Computed values

| Crystal | Case | Theory | Result |
|---|---|---|---|
| gaseous Ru(PhEt) | name: (ethylbenzene)ruthenium | ωB97M-V//ωB97X-D3(BJ) | Ru 5s weight in the excess-electron MO of the relaxed anion 81 %; proportion of the additional electron's orbital in the relaxed negative ion not described by the free atoms' occupied shells 14 %; r_rms (added-electron orbital, anion at its optimized geometry) 2.8 Å |
| gaseous RuO | name: ruthenium monoxide | ωB97M-V//ωB97X-D3(BJ) | Ru 5s weight in the excess-electron MO of the relaxed anion 80 %; Ru 4d weight in the excess-electron MO of the relaxed anion 11 %; proportion of the additional electron's orbital in the relaxed negative ion not described by the free atoms' occupied shells 6 %; r_rms (added-electron orbital, anion at its optimized geometry) 2.2 Å |
| gaseous RuF(NH2) | name: amidofluororuthenium | ωB97M-V//ωB97X-D3(BJ) | Ru 5s weight in the excess-electron MO of the relaxed anion 52 %; Ru 4d weight in the excess-electron MO of the relaxed anion 42 %; r_rms (added-electron orbital, anion at its optimized geometry) 1.8 Å |
| gaseous Ru(OH)2 | name: dihydroxoruthenium | ωB97M-V//ωB97X-D3(BJ) | Ru 5s weight in the excess-electron MO of the relaxed anion 55 %; Ru 4d weight in the excess-electron MO of the relaxed anion 40 %; O 2p weight in the excess-electron MO of the relaxed anion 4 %; r_rms (added-electron orbital, anion at its optimized geometry) 1.8 Å |
| gaseous RuH(PF3) | name: hydrido(trifluorophosphine)ruthenium | ωB97M-V//ωB97X-D3(BJ) | Ru 5s weight in the excess-electron MO of the relaxed anion 47 %; Ru 4d weight in the excess-electron MO of the relaxed anion 47 %; r_rms (added-electron orbital, anion at its optimized geometry) 1.8 Å |